| Crystal | Case | Functional | Remark | Charge state at the electrode Fermi level [e] | Electrons donated by the defect to the electrode (Bader) | Bader charge on N [e] |
|---|---|---|---|---|---|---|
| N_O substitution in amorphous HfO₂ and amorphous SiO₂ stacked between TiN(001) electrodes with 1.7 more O atoms per nm² | 9.2 Å from the electrode's outer plane at interface 2 (with the amorphous SiO2) and 1.6 Å from the boundary between the oxides, in the amorphous SiO2, at a site bonded to 2 Si, 8.6×10¹³ per cm² | LAK | one site in one model | -1 | -0.45 | -2.30 |